When hcp Ru (P6_3/mmc) (+1% biaxial strain in the (0001) plane, other dimensions held) is calculated with GFN1-xTB (tight binding) (remark: without LO-TO splitting), the maximum zone-center phonon frequency (no LO-TO splitting) is 192 1/cm.